compound  system  functional  remark  reaction energy of filling the O vacancy (negative if favourable) (from ½F2, charge 0 when empty and +1 when filled, Fermi level at the conduction band minimum) [eV]  reaction energy of filling the O vacancy (negative if favourable) (from ½F2, charge +2 when empty and +1 when filled, Fermi level at the conduction band minimum) [eV]
substitutional F at the O site in amorphous InGaZnO₄ quenched at 3 K/ps  original local environment of the O site: 1 Zn at 1.96 Å, 1 Ga at 2.02 Å, 2 In at 2.19 and 2.26 Å  hybrid DFT (HSE06)  a learned potential made the glass; not checked against measurements; one site in one model  -4.75  -4.12